Calculated properties

CH3CH2OH* dissociation to CH3CH2O* and H* on the PhEt-covered Mo(110) surface (1.7 PhEt/nm²), 1.75 nm² cell, PhEt: ethylbenzene / RPBE//rev-vdW-DF2 (remark: the search may have missed a lower arrangement of the layer) / activation barrier for the back reaction starting from separately adsorbed products 1.65 eV